DFT results

- amorphous InGaZnO₄ generated with a cooling rate of 3 K/ps, O atom (bonded to 1 In, 1 Ga and 2 Zn at 1.91 to 2.13 Å), undefected host, quenched structure no. 1: r2SCAN (remark: such values missed their lab check; a learned potential made the glass) quadrupole coupling C_Q of ¹⁷O -2.90 MHz, field-gradient asymmetry η 0.39
- amorphous In-Zn mixed oxide with a molar In-to-Zn ratio of 1:3, O atom (bonded to 1 In and 4 Zn; to 1 In and 3 Zn without the defect; 3.38 Å from the defect) at an O vacancy holding one H (charge -1; as H on metal; the missing O was bonded to 1 In and 3 Zn; nearest metals Zn at 1.9 Å, Zn at 2.0 Å, Zn at 2.1 Å, In at 2.1 Å and Zn at 3.0 Å): LAK on r2SCAN geometries (remark: such values missed their lab check; a learned potential made the glass; it may ionize in a larger cell; metals trap two of the electrons, and in HSE06 such forms are almost never as stable as charge +1) quadrupole coupling C_Q of ¹⁷O -1.75 MHz
- amorphous Ga2O3, O atom (bonded to 3 Ga; 2.81 Å from the defect) at an O vacancy holding one H (charge +1; as H on metal; the missing O was bonded to 3 Ga; nearest metals Ga at 1.7 Å, Ga at 1.8 Å, Ga at 2.4 Å, Ga at 3.0 Å and Ga at 3.1 Å): HSE06 on r2SCAN geometries (remark: such values missed their lab check; a learned potential made the glass; includes a lasting rearrangement of the glass) quadrupole coupling C_Q of ¹⁷O 4.23 MHz
- amorphous mixed oxide of indium, gallium and zinc in the atomic proportions 2:1:3, O atom (bonded to 2 In and 1 Ga at 1.84 to 2.28 Å), undefected host, quenched structure no. 2: r2SCAN with semicore states (remark: such values missed their lab check; a learned potential made the glass; the sign means little, as η is near 1) quadrupole coupling C_Q of ¹⁷O -3.96 MHz
- amorphous mixed oxide of indium, gallium and zinc in the atomic proportions 2:1:1, O atom (bonded to 2 In and 2 Zn; 3.91 Å from the defect) at interstitial H (charge -1; as H on metal; nearest metals Zn at 1.6 Å, Ga at 1.8 Å, In at 3.0 Å, In at 3.2 Å and Zn at 3.3 Å): HSE06 on r2SCAN geometries (remark: such values missed their lab check; a learned potential made the glass; usually not the lowest form at this charge) quadrupole coupling C_Q of ¹⁷O 2.03 MHz
- amorphous In-Ga-Zn oxide (In:Ga:Zn = 5:1:6), O atom (bonded to 1 In, 1 Ga and 1 Zn; 2.79 Å from the defect) at an O vacancy (charge +2; the missing O was bonded to 1 In, 1 Ga and 2 Zn; nearest metals In at 2.2 Å, Zn at 2.6 Å, Zn at 2.8 Å, Ga at 2.9 Å and Zn at 3.0 Å): LAK on r2SCAN geometries (remark: such values missed their lab check; a learned potential made the glass; the structure isn't a minimum in HSE06) quadrupole coupling C_Q of ¹⁷O 2.89 MHz
- amorphous In-Ga-Zn oxide (In:Ga:Zn = 1:3:2), O atom (bonded to 1 In and 2 Ga; 3.94 Å from the defect) at an O vacancy (charge 0; the missing O was bonded to 2 In, 1 Ga and 1 Zn; nearest metals In at 1.8 Å, In at 1.9 Å, Ga at 2.2 Å, Zn at 2.5 Å and Ga at 3.6 Å): r2SCAN (remark: such values missed their lab check; a learned potential made the glass) quadrupole coupling C_Q of ¹⁷O 5.43 MHz, field-gradient asymmetry η 0.36
- amorphous In-Ga mixed oxide with a molar In-to-Ga ratio of 3:1, O atom (bonded to 2 In and 1 Ga; 3.67 Å from the defect) at an O vacancy (charge 0; the missing O was bonded to 4 In; nearest metals In at 1.8 Å, In at 2.2 Å, In at 2.3 Å, In at 2.4 Å and Ga at 3.6 Å): r2SCAN (remark: such values missed their lab check; a learned potential made the glass) quadrupole coupling C_Q of ¹⁷O 6.06 MHz, field-gradient asymmetry η 0.37